Computed values

## GeAsSe, substitutional Ga on the Ge site (GaGe) (site 1 of 2) in a sheet, 12.5% Ga
DFT-PBEsol results
separation of the outermost nuclei along the surface normal: 3.485 angstrom
average distance from the dopant site to its 4 nearest neighbors: 2.449 angstrom
areal strain based on area per atom: 0.092 %

## Si2GeN4 (P21/m)
DFT-PBE results
highest zone-center phonon frequency of the computed cell: 992.6 cm⁻¹
mixing energy relative to Si3N4 and Ge3N4 in the P63/m structure: 8.675 meV/atom

## Al12As9SbP2 (Pm), neutral As vacancy (site 1 of 6), 24-atom cell
DFT-PBEsol results
remark: doubtful: the moment doesn't fit the electron count, so bands are partly filled on this k-mesh
calculated largest Eg near the Fermi energy: 0.257 eV
calculated E_gap (HOMO-LUMO): 0.000 eV

## cubic Li4Br3Cl (No. 221)
DFT-r2SCAN results
incompressibility: 30 GPa

## MnP-type CrP (Pnma), (100) surface, 10.6 Å film
DFT-PBE results
remark: doubtful
work function φ: 4.89 eV

## rhombohedral AlGa3H12 (No. 166)
DFT-r2SCAN results
average volume per atom: 12.2 A^3/atom

## Cu6TeS2Se3 (P3m1)
DFT-PBEsol results
average DOS within approximately ±0.4 eV of the Fermi level: 0.340 states/eV per atom

## trigonal HgZnTe2 (No. 156), (11-20) facet, 9.0 Å film
DFT-PBEsol results
ionization potential (IP): 5.30 eV

## B1 LiCl, (110) facet, 7.2 Å film
PBE+D3(BJ) results
ionization potential (IP): 6.79 eV

## RuIr (P-6m2), (11-20) surface, 5.5 Å film
DFT-PBE results
nearest-neighbor distance averaged over all atoms: 2.571 angstrom
slab thickness between the outermost nuclei: 3.868 angstrom
shortest interatomic distance: 2.560 angstrom

## LaB6 (Pm-3m), Al substituting for B, 4.17% Al
PBE+D4 results
remark: doubtful
average DOS within approximately ±0.4 eV of the Fermi level: 0.140 states/eV per atom

## In3AlN4 (P3m1), (11-20) surface, 5.1 Å film
DFT-PBEsol results
ionization potential (IP): 5.18 eV